First-principles data

With r2SCAN, we obtain for FePdAs (Pm) a magnetic moment of 0.00 μB/atom.

With r2SCAN, we obtain for LiMnSe2 (Fd-3m) a magnetic moment of 1.00 μB/atom.

Calculations on Y4CoSi2 (P-3) with r2SCAN yield a magnetic moment of 0.18 μB/atom.

With r2SCAN, we obtain for MgZnBe4N4 (C2/m) a magnetic moment of 0.00 μB/atom.

With r2SCAN, we obtain for TiNb4Te2S6 (P63/mmc) a magnetic moment of 0.00 μB/atom.

With r2SCAN+rVV10, we obtain for Bi4O2(SO4)S3 (P1) a magnetic moment of 0.00 μB/atom.

Calculations on Fe3N3H2 (Cmcm) with r2SCAN yield a magnetic moment of 0.00 μB/atom.

Calculations on Mn2Co3Ga (Cmmm) with r2SCAN yield a magnetic moment of 0.00 μB/atom.

With HSE06, we obtain for BeMnO2 (Pna21) a magnetic moment of 0.00 μB/atom.

Calculations on Sc3Ni5Cu7Cd3 (P3m1) with r2SCAN+rVV10 yield a magnetic moment of 0.00 μB/atom.

Calculations on K2SrTe2 (P-3m1) with r2SCAN+rVV10 yield a magnetic moment of 0.00 μB/atom.

Calculations on Ba2MnAlN3 (P63mc) with r2SCAN yield a magnetic moment of 0.42 μB/atom.